Calculated properties

Ni on Ti sites of the (131) twin boundary in the C54 polymorph of TiSi2, 1.37 solute atoms per nm², with a the shortest axis and c the longest / r2SCAN + Landauer transport (remark: this method missed its lab check on pure metals' clean boundaries; may not be converged) / solute-induced increase in specific grain boundary resistance 0.17 fΩ m² / resistance–area product (RA) 2.11 fΩ m² / mean probability of electron backscattering at the interface 56.8 % / area-normalized Landauer conductance 0.2695 ×10¹⁵ S/m²